DFT results

Crystal & System & Method & Remark & Result \\
\hline
β-Ga2O3 (C2/m) with Zr on 4.17% of the Ga sites (1.6×10²¹ cm⁻³) & periodic array of neutral dopants, site beside 6 O, at the undoped r2SCAN lattice, site symmetry m, no spin-orbit coupling & HSE06 on r2SCAN geometries & not checked against measurements & v_doped/v_undoped (band velocity at the Fermi surface, supercell folding corrected) 1.02; spectral weight retained by the unfolded band at EF 96 %; site-projected band weight on Zr (Fermi surface) 0.9 %; host band weight on the substitution site before doping (at the Fermi surface) 2.1 % \\
B-doped 3C-SiC (F-43m, 4.5×10²⁰ cm⁻³, 0.926% of Si sites substituted) & periodic dopants in the neutral charge state, lattice vectors of the r2SCAN-relaxed undoped host, spin-orbit effects omitted & r²SCAN & not checked against measurements & v_doped/v_undoped (band velocity at the Fermi surface, supercell folding corrected) 0.97; spectral weight retained by the unfolded band at EF 86 %; site-projected band weight on B (Fermi surface) 1.2 %; host band weight on the substitution site before doping (at the Fermi surface) 0.3 % \\
InP (F-43m) with C on 1.56% of the P sites (3.1×10²⁰ cm⁻³) & periodic array of neutral dopants, at the undoped r2SCAN+rVV10 lattice, no spin-orbit coupling & TASK on r2SCAN geometries & not checked against measurements & v_doped/v_undoped (band velocity at the Fermi surface, supercell folding corrected) 0.98; spectral weight retained by the unfolded band at EF 98 %; site-projected band weight on C (Fermi surface) 1.9 %; host band weight on the substitution site before doping (at the Fermi surface) 1.2 % \\
heavily doped SiGe (F-43m) with 3.7% substitution of Ge by C ([C] = 8.7×10²⁰ cm⁻³) & chemically ordered alloy, periodic neutral impurities, r2SCAN lattice of the undoped host, spin-orbit coupling neglected & r²SCAN & not checked against measurements & ratio of doped to pristine conduction band velocity where EF would lie with one electron per dopant, corrected for the array's zone folding 0.96; spectral weight of the unfolded conduction band at the hypothetical EF for n = N_dopant 87 %; carbon admixture in the conduction band at the level reached if each dopant gave one electron 2.9 %; projected weight of the undoped conduction band on the atom to be replaced, at the level one electron per dopant would reach 2.0 % \\
InGaZnO4 (space group R3m) doped with 3.1×10²¹ cm⁻³ Lu on 25% of the In sites & crystal with separate Ga and Zn layers, neutral dopants in a periodic supercell, undoped r2SCAN lattice parameters, without SOC & r²SCAN & not checked against measurements & ratio of doped to pristine conduction band velocity where EF would lie with one electron per dopant, corrected for the array's zone folding 0.99; spectral weight of the unfolded conduction band at the hypothetical EF for n = N_dopant 95 %; lutetium admixture in the conduction band at the level reached if each dopant gave one electron 1.8 %; projected weight of the undoped conduction band on the atom to be replaced, at the level one electron per dopant would reach 6.0 % \\
indium-doped silicon (Fd-3m) with a substitutional dopant concentration of 9.2×10²⁰ cm⁻³ (1.85 at.%) & periodic dopants in the neutral charge state, lattice vectors of the r2SCAN-relaxed undoped host, spin-orbit effects omitted & HSE06 on r2SCAN geometries & not checked against measurements; its carriers are neither clearly free nor bound & band velocity relative to the undoped band's (corrected for the array's band folding, valence band, at the level that one hole per dopant would reach) 0.97; spectral weight retained by the unfolded valence band at the level one hole per dopant would reach 65 %; share of the band on In (valence band, at the level that one hole per dopant would reach) 14 %; share of the band on the replaced atom before doping (valence band, at the level that one hole per dopant would reach) 1.9 % \\
ZnO:Ge (P6_3mc, N_Ge = 5.9×10²⁰ cm⁻³, substitutional on 1.39% of the Zn sublattice) & periodic dopants in the neutral charge state, lattice vectors of the r2SCAN-relaxed undoped host, spin-orbit effects omitted & LAK on r2SCAN geometries & not checked against measurements & v_doped/v_undoped (band velocity at the Fermi surface, supercell folding corrected) 1; spectral weight retained by the unfolded band at EF 94 %; site-projected band weight on Ge (Fermi surface) 1.8 %; host band weight on the substitution site before doping (at the Fermi surface) 0.6 % \\
3C polytype of SiC (F-43m) with boron substituting for 3.12% of the carbon at a dopant density of 1.5×10²¹ cm⁻³ & periodic dopants in the neutral charge state, lattice vectors of the r2SCAN-relaxed undoped host, spin-orbit effects omitted & HSE06 on r2SCAN geometries & not checked against measurements; its carriers are neither clearly free nor bound & band velocity relative to the undoped band's (corrected for the array's band folding, valence band, at the level that one hole per dopant would reach) 0.99; spectral weight retained by the unfolded valence band at the level one hole per dopant would reach 63 %; share of the band on B (valence band, at the level that one hole per dopant would reach) 14 %; share of the band on the replaced atom before doping (valence band, at the level that one hole per dopant would reach) 2.3 % \\
Si3Ge in the P-4m2 structure with 6.25% substitution of Ge by Bi (7.5×10²⁰ cm⁻³) & chemically ordered alloy, periodic neutral impurities, r2SCAN lattice of the undoped host, spin-orbit coupling neglected & TASK on r2SCAN geometries & not checked against measurements & v_doped/v_undoped (band velocity at the Fermi surface, supercell folding corrected) 1.01; spectral weight retained by the unfolded band at EF 82 %; site-projected band weight on Bi (Fermi surface) 8.0 %; host band weight on the substitution site before doping (at the Fermi surface) 1.6 % \\
heavily Ga-doped 4H-SiC (P6_3mc) with 2.78% substitution on the C sublattice (1.3×10²¹ cm⁻³) & neutral dopant in a periodic supercell, hexagonal site with 4 Si neighbors, undoped r2SCAN lattice parameters, 3m site symmetry, without SOC & r²SCAN & not checked against measurements; another form is close in energy, and other methods may prefer it & band velocity relative to the undoped band's (corrected for the array's band folding, valence band, at the level that one hole per dopant would reach) 0.92; spectral weight retained by the unfolded valence band at the level one hole per dopant would reach 73 %; share of the band on Ga (valence band, at the level that one hole per dopant would reach) 0.7 %; share of the band on the replaced atom before doping (valence band, at the level that one hole per dopant would reach) 2.1 % \\
β-Ga2O3:Al (C2/m) with [Al] = 1.6×10²¹ cm⁻³ (4.17% of the Ga sites) & periodically repeated neutral dopants, site with 6 O neighbors and point symmetry m, r2SCAN lattice constants of the pristine host, no SOC & TASK on r2SCAN geometries & not checked against measurements; another form is close in energy, and other methods may prefer it & ratio of doped to pristine conduction band velocity where EF would lie with one electron per dopant, corrected for the array's zone folding 0.99; spectral weight of the unfolded conduction band at the hypothetical EF for n = N_dopant 99 %; aluminum admixture in the conduction band at the level reached if each dopant gave one electron 0.5 %; projected weight of the undoped conduction band on the atom to be replaced, at the level one electron per dopant would reach 2.1 % \\
Si3Ge in the P-4m2 structure with 6.25% substitution of Ge by Al (7.5×10²⁰ cm⁻³) & chemically ordered alloy, periodic neutral impurities, r2SCAN lattice of the undoped host, spin-orbit coupling neglected & HSE06 on r2SCAN geometries & not checked against measurements & v_doped/v_undoped (band velocity at the Fermi surface, supercell folding corrected) 1; spectral weight retained by the unfolded band at EF 92 %; site-projected band weight on Al (Fermi surface) 3.0 %; host band weight on the substitution site before doping (at the Fermi surface) 2.1 % \\
2H-WS2 (P63/mmc) with a substitutional Ta_W density of 7.7×10²⁰ cm⁻³ (4.17% of the W sublattice) & bulk layered material, ordered neutral dopants, lattice constants fixed at pristine r2SCAN+rVV10 values, SOC neglected & r2SCAN on r2SCAN+rVV10 geometries & not checked against measurements & v_doped/v_undoped (band velocity at the Fermi surface, supercell folding corrected) 0.98; spectral weight retained by the unfolded band at EF 88 %; site-projected band weight on Ta (Fermi surface) 5.9 %; host band weight on the substitution site before doping (at the Fermi surface) 2.8 % \\
tin-doped silicon (Fd-3m) with a substitutional dopant concentration of 3.9×10²⁰ cm⁻³ (0.781 at.%) & periodic dopants in the neutral charge state, lattice vectors of the r2SCAN-relaxed undoped host, spin-orbit effects omitted & TASK on r2SCAN geometries & not checked against measurements & ratio of doped to pristine conduction band velocity where EF would lie with one electron per dopant, corrected for the array's zone folding 1; spectral weight of the unfolded conduction band at the hypothetical EF for n = N_dopant 99 %; tin admixture in the conduction band at the level reached if each dopant gave one electron 1.0 %; projected weight of the undoped conduction band on the atom to be replaced, at the level one electron per dopant would reach 0.8 % \\
3C polytype of SiC (F-43m) with germanium substituting for 3.7% of the carbon at a dopant density of 1.8×10²¹ cm⁻³ & periodic dopants in the neutral charge state, lattice vectors of the r2SCAN-relaxed undoped host, spin-orbit effects omitted & LAK on r2SCAN geometries & not checked against measurements & ratio of doped to pristine conduction band velocity where EF would lie with one electron per dopant, corrected for the array's zone folding 1; spectral weight of the unfolded conduction band at the hypothetical EF for n = N_dopant 92 %; germanium admixture in the conduction band at the level reached if each dopant gave one electron 3.3 %; projected weight of the undoped conduction band on the atom to be replaced, at the level one electron per dopant would reach 1.1 % \\
InP (F-43m) with Bi on 3.12% of the P sites (6.1×10²⁰ cm⁻³) & periodic array of neutral dopants, at the undoped r2SCAN+rVV10 lattice, no spin-orbit coupling & LAK on r2SCAN geometries & not checked against measurements & ratio of doped to pristine conduction band velocity where EF would lie with one electron per dopant, corrected for the array's zone folding 1.01; spectral weight of the unfolded conduction band at the hypothetical EF for n = N_dopant 96 %; bismuth admixture in the conduction band at the level reached if each dopant gave one electron 0.7 %; projected weight of the undoped conduction band on the atom to be replaced, at the level one electron per dopant would reach 1.3 % \\
3C polytype of SiC (F-43m) with arsenic substituting for 3.12% of the silicon at a dopant density of 1.5×10²¹ cm⁻³ & periodic dopants in the neutral charge state, lattice vectors of the r2SCAN-relaxed undoped host, spin-orbit effects omitted & HSE06 on r2SCAN geometries & not checked against measurements & v_doped/v_undoped (band velocity at the Fermi surface, supercell folding corrected) 1; spectral weight retained by the unfolded band at EF 99 %; site-projected band weight on As (Fermi surface) 4.3 %; host band weight on the substitution site before doping (at the Fermi surface) 2.2 % \\
Si-doped GaN (P63mc, 6.25% of Ga sites substituted, 2.7×10²¹ cm⁻³) & periodic dopants in the neutral charge state, lattice vectors of the r2SCAN-relaxed undoped host, spin-orbit effects omitted & TASK on r2SCAN geometries & not checked against measurements & v_doped/v_undoped (band velocity at the Fermi surface, supercell folding corrected) 0.97; spectral weight retained by the unfolded band at EF 92 %; site-projected band weight on Si (Fermi surface) 2.4 %; host band weight on the substitution site before doping (at the Fermi surface) 2.3 % \\
Si (Fd-3m) with B on 1.56% of the Si sites (7.7×10²⁰ cm⁻³) & periodic array of neutral dopants, at the undoped r2SCAN lattice, no spin-orbit coupling & LAK on r2SCAN geometries & not checked against measurements & v_doped/v_undoped (band velocity at the Fermi surface, supercell folding corrected) 0.99; spectral weight retained by the unfolded band at EF 99 %; site-projected band weight on B (Fermi surface) 2.2 %; host band weight on the substitution site before doping (at the Fermi surface) 1.6 % \\
2H-MoSe2 (P63/mmc) with Nb on 12.5% of the Mo sites (2.0×10²¹ cm⁻³) & bulk layered crystal, periodic array of neutral dopants, at the undoped r2SCAN+rVV10 lattice, no spin-orbit coupling & TASK on r2SCAN+rVV10 geometries & not checked against measurements & v_doped/v_undoped (band velocity at the Fermi surface, supercell folding corrected) 0.97; spectral weight retained by the unfolded band at EF 88 %; site-projected band weight on Nb (Fermi surface) 7.2 %; host band weight on the substitution site before doping (at the Fermi surface) 9.5 % \\
Si3Ge in the P-4m2 structure with 6.25% substitution of Ge by Sn (7.5×10²⁰ cm⁻³) & chemically ordered alloy, periodic neutral impurities, r2SCAN lattice of the undoped host, spin-orbit coupling neglected & r²SCAN & not checked against measurements & ratio of doped to pristine conduction band velocity where EF would lie with one electron per dopant, corrected for the array's zone folding 1; spectral weight of the unfolded conduction band at the hypothetical EF for n = N_dopant 99 %; tin admixture in the conduction band at the level reached if each dopant gave one electron 1.8 %; projected weight of the undoped conduction band on the atom to be replaced, at the level one electron per dopant would reach 1.7 % \\
heavily In-doped 4H-SiC (P6_3mc) with 2.08% substitution on the C sublattice (1.0×10²¹ cm⁻³) & neutral dopant in a periodic supercell, hexagonal site with 4 Si neighbors, undoped r2SCAN lattice parameters, 3m site symmetry, without SOC & LAK on r2SCAN geometries & not checked against measurements; another form is close in energy, and other methods may prefer it & band velocity relative to the undoped band's (corrected for the array's band folding, valence band, at the level that one hole per dopant would reach) 0.82; spectral weight retained by the unfolded valence band at the level one hole per dopant would reach 78 %; share of the band on In (valence band, at the level that one hole per dopant would reach) 0.7 %; share of the band on the replaced atom before doping (valence band, at the level that one hole per dopant would reach) 1.6 % \\
SiGe (F-43m) with B on 6.25% of the Ge sites (1.5×10²¹ cm⁻³) & ordered alloy, periodic array of neutral dopants, at the undoped r2SCAN lattice, no spin-orbit coupling & LAK on r2SCAN geometries & not checked against measurements & v_doped/v_undoped (band velocity at the Fermi surface, supercell folding corrected) 0.98; spectral weight retained by the unfolded band at EF 97 %; site-projected band weight on B (Fermi surface) 2.7 %; host band weight on the substitution site before doping (at the Fermi surface) 3.6 % \\
heavily doped GaAs (F-43m) with 3.12% substitution of As by Bi ([Bi] = 6.9×10²⁰ cm⁻³) & periodic dopants in the neutral charge state, lattice vectors of the r2SCAN-relaxed undoped host, spin-orbit effects omitted & r²SCAN & not checked against measurements & ratio of doped to pristine conduction band velocity where EF would lie with one electron per dopant, corrected for the array's zone folding 1.01; spectral weight of the unfolded conduction band at the hypothetical EF for n = N_dopant 97 %; bismuth admixture in the conduction band at the level reached if each dopant gave one electron 0.8 %; projected weight of the undoped conduction band on the atom to be replaced, at the level one electron per dopant would reach 1.2 % \\
ZnO:Hf (P6_3mc, N_Hf = 5.9×10²⁰ cm⁻³, substitutional on 1.39% of the Zn sublattice) & periodic dopants in the neutral charge state, lattice vectors of the r2SCAN-relaxed undoped host, spin-orbit effects omitted & r²SCAN & not checked against measurements & v_doped/v_undoped (band velocity at the Fermi surface, supercell folding corrected) 1; spectral weight retained by the unfolded band at EF 98 %; site-projected band weight on Hf (Fermi surface) 0.6 %; host band weight on the substitution site before doping (at the Fermi surface) 0.6 % \\
heavily N-doped 4H-SiC (P6_3mc) with 2.78% substitution on the Si sublattice (1.3×10²¹ cm⁻³) & charge-neutral periodic doping, quasicubic site bonded to 4 carbon atoms, cell fixed to the undoped r2SCAN lattice, dopant site symmetry m, no spin-orbit interaction & r²SCAN & not checked against measurements; another form is close in energy, and other methods may prefer it & ratio of doped to pristine conduction band velocity where EF would lie with one electron per dopant, corrected for the array's zone folding 0.85; spectral weight of the unfolded conduction band at the hypothetical EF for n = N_dopant 71 %; nitrogen admixture in the conduction band at the level reached if each dopant gave one electron 6.5 %; projected weight of the undoped conduction band on the atom to be replaced, at the level one electron per dopant would reach 1.9 % \\
4H-SiC (P63mc) with As on 6.25% of the Si sites (3.0×10²¹ cm⁻³) & periodic array of neutral dopants, site beside 4 C (quasi-cubic), at the undoped r2SCAN lattice, site symmetry 3m, no spin-orbit coupling & HSE06 on r2SCAN geometries & not checked against measurements; another form is close in energy, and other methods may prefer it & v_doped/v_undoped (band velocity at the Fermi surface, supercell folding corrected) 1.01; spectral weight retained by the unfolded band at EF 86 %; site-projected band weight on As (Fermi surface) 17 %; host band weight on the substitution site before doping (at the Fermi surface) 4.6 % \\
InGaZnO4 (space group R3m) with 4% Al substitution on the Ga sublattice (4.9×10²⁰ cm⁻³) & crystal with separate Ga and Zn layers, neutral dopants in a periodic supercell, undoped r2SCAN lattice parameters, without SOC & TASK on r2SCAN geometries & not checked against measurements & ratio of doped to pristine conduction band velocity where EF would lie with one electron per dopant, corrected for the array's zone folding 0.99; spectral weight of the unfolded conduction band at the hypothetical EF for n = N_dopant 100 %; aluminum admixture in the conduction band at the level reached if each dopant gave one electron 0.2 %; projected weight of the undoped conduction band on the atom to be replaced, at the level one electron per dopant would reach 0.8 % \\
silicon-doped germanium (Fd-3m) with a substitutional dopant concentration of 3.4×10²⁰ cm⁻³ (0.781 at.%) & periodic neutral impurities, r2SCAN lattice of the undoped host, spin-orbit coupling neglected, conduction band minimum taken at the L point & r²SCAN & not checked against measurements & ratio of doped to pristine conduction band velocity where EF would lie with one electron per dopant, corrected for the array's zone folding 1; spectral weight of the unfolded conduction band at the hypothetical EF for n = N_dopant 100 %; silicon admixture in the conduction band at the level reached if each dopant gave one electron 0.6 %; projected weight of the undoped conduction band on the atom to be replaced, at the level one electron per dopant would reach 0.8 % \\
indium-doped germanium (Fd-3m) with a substitutional dopant concentration of 8.1×10²⁰ cm⁻³ (1.85 at.%) & periodic neutral impurities, r2SCAN lattice of the undoped host, spin-orbit coupling neglected, conduction band minimum taken at the L point & HSE06 on r2SCAN geometries & not checked against measurements & v_doped/v_undoped (band velocity at the Fermi surface, supercell folding corrected) 1.01; spectral weight retained by the unfolded band at EF 85 %; site-projected band weight on In (Fermi surface) 6.1 %; host band weight on the substitution site before doping (at the Fermi surface) 1.9 % \\
GaAs (F-43m) with N on 1.56% of the As sites (3.4×10²⁰ cm⁻³) & periodic array of neutral dopants, at the undoped r2SCAN lattice, no spin-orbit coupling & LAK on r2SCAN geometries & not checked against measurements & ratio of doped to pristine conduction band velocity where EF would lie with one electron per dopant, corrected for the array's zone folding 0.96; spectral weight of the unfolded conduction band at the hypothetical EF for n = N_dopant 95 %; nitrogen admixture in the conduction band at the level reached if each dopant gave one electron 2.1 %; projected weight of the undoped conduction band on the atom to be replaced, at the level one electron per dopant would reach 0.6 % \\
heavily doped GaAs (F-43m) with 3.7% substitution of Ga by Si ([Si] = 8.1×10²⁰ cm⁻³) & periodic dopants in the neutral charge state, lattice vectors of the r2SCAN-relaxed undoped host, spin-orbit effects omitted & r²SCAN & not checked against measurements & v_doped/v_undoped (band velocity at the Fermi surface, supercell folding corrected) 0.99; spectral weight retained by the unfolded band at EF 82 %; site-projected band weight on Si (Fermi surface) 8.0 %; host band weight on the substitution site before doping (at the Fermi surface) 2.3 % \\